Calculated properties

rearranged amorphous Si<sub>3</sub>N<sub>4</sub> with NH<sub>2</sub> and NH groups, one impact of a neutral 50 eV Ar atom, incident at 55° from the normal, on a line that passes 1.34 Å from H 2.4 Å below the top and 1.36 Å from N 3.0 Å below the top, slab at 0 K by r²SCAN molecular dynamics (remark: not checked against measurements; one trajectory, not a mean; a learned potential made the glass) -> kinetic energy of the reflected Ar 12.47 eV, share of its energy that the reflected Ar keeps 24.9 %, exit angle of the reflected Ar (from the normal) 64 degrees, scattering angle of the reflected Ar (from its incident direction) 79 degrees